First-principles data

[r²SCAN] amorphous InGaZnO4 of low density (5.53 g/cm³), Ga atom (bonded to 4 O at 1.84 to 1.88 Å), defect-free, quenched sample 5 (remark: such values missed their lab check; a learned potential made the glass): ⁷¹Ga quadrupole coupling C_Q (eQV_zz/h) = 12.7 MHz, asymmetry ηQ of the quadrupole coupling tensor = 0.67